DFT results

PBEsol+D3(BJ) predicts that Ca2Mg4Zn (R-3m) (remark: doubtful: it includes the strain energy of another functional's geometry) has an E_f of -0.04 eV atom⁻¹.